First-principles data

optB86b-vdW run on SrHCl [P4/nmm] finished: E_f = -1.77 eV/atom
r2SCAN+D4 run on GaSe2 [P2_1] finished: E_f = -0.49 eV/atom
r2SCAN run on V2WOs2Si [P-3m1] finished: E_f = -0.39 eV/atom
PBEsol run on NaPd4InSi [P4/mmm] finished: E_f = -0.47 eV/atom